Calculated properties

[GGA-PBEsol] IrGe4 (P3121), zirconium dopant on an iridium site, 1 in 6: density of states within about 0.4 eV of the Fermi level = 0.335 states/eV per atom
[HSE03] rocksalt indium(III) phosphide (Fm-3m), silver dopant on an indium site, 12.5% Ag: density of states within about 0.4 eV of the Fermi level = 0.400 states/eV per atom
[GGA-PBEsol] dititanium carbide (I41/amd), tin dopant on a titanium site, 1 in 16: density of states within about 0.4 eV of the Fermi level = 0.557 states/eV per atom
[OFR2] SnW3S4Se4 (Pm), arsenic dopant on a sulfur site (site 1 of 4), 1 in 8: density of states within about 0.4 eV of the Fermi level = 0.358 states/eV per atom
[LDA] Al3Ag4 (I4mm), lead dopant on an aluminum site (site 1 of 3), 1 in 15: density of states within about 0.4 eV of the Fermi level = 0.333 states/eV per atom
[optPBE-vdW] NbTa2V3C6 (P4mm), neutral missing tantalum atom (site 2 of 2), 48-atom cell: density of states within about 0.4 eV of the Fermi level = 0.481 states/eV per atom
[HSE] Ga4Pd3PtCa2 (C222), cadmium dopant on a gallium site (site 2 of 3), 1 in 12: density of states within about 0.4 eV of the Fermi level = 0.367 states/eV per atom
[optB88-vdW] TaMo2VS8 (Pmm2), bismuth dopant on a molybdenum site (site 2 of 2), 1 in 4: density of states within about 0.4 eV of the Fermi level = 0.457 states/eV per atom